DFT results

crystal	space group	case	experiment	method	remark	result
HfTiO4	P-4m2	on the lattice of HfZrO4	HfTiO4 (orthorhombic, Pbcn): optical gap = 3.42 eV (film, annealed, indirect allowed transition, XPS Hf:Ti 0.38:0.62, optical absorption)	GW (G₀W₀@PBE)	-	calculated E_gap 3.5 eV
GeSi3C4	R3m	at 15 GPa	-	GFN1-xTB (tight binding)	-	average volume per atom 11 Å³ per atom
Sc2InBN4	P2/m	-	-	PET-OMat-S (machine-learned potential)	-	lowest q = 0 optical phonon frequency ν_opt (minus sign if imaginary) -91.35 cm-1
RuCoAl2	P4/mmm	+2% uniaxial strain along [110]	-	LDA	-	electronic DOS in a window of about ±0.2 eV centered on the Fermi energy 0.582 states/eV per atom; mean carrier speed at the Fermi energy 4.111 10⁵ m/s
Li4NbO4	I4/m	-	-	GGA-PBEsol	-	average volume per atom 11 Å³ per atom
HfSiC2	P3m1	-	-	PET-OMat-S (machine-learned potential)	-	heat of formation -0.1 eV atom⁻¹
Pb2TiSnO6	P4/mmm	-	-	GGA-PBEsol	-	direction-averaged hole mass mh (harmonic mean) 0.471 mₑ
Y2Se3	Pnma	+2% biaxial strain in the (001) plane	unstrained Y2Se3 (Fddd): density = 5.13 g/cm³	rev-vdW-DF2	-	length of lattice vector a 11.33 angstrom; lattice parameter b 4.085 angstrom; c 10.68 angstrom; density 5.577 g/cm^3; mean nearest-neighbour (NN) spacing 2.913 angstrom; minimum distance from Y to its nearest neighbors 2.877 angstrom
CaSnZr2Se6	P4/mmm	-	-	HSE	doubtful: the step to a band edge, which was taken from another method's bands, may not hold here	calculated direct gap Eg,dir 0.822 eV
Ru2Cu5Al5	R3	+1% biaxial strain in the (0001) plane	-	GGA-PBE	-	electronic DOS in a window of about ±0.4 eV centered on the Fermi energy 0.446 states/eV per atom; elastic strain energy 1.841 meV per atom; mean biaxial stress (tension positive) 2.212 GPa
Ga4Se3S	P3m1	+1% biaxial strain in the (0001) plane	-	PBE+D3(BJ)	-	average volume per atom 24 Å³ per atom
AlNbO4	P-4m2	at 20 GPa	-	GGA-PBEsol	doubtful	conduction-band effective mass 0.71 mₑ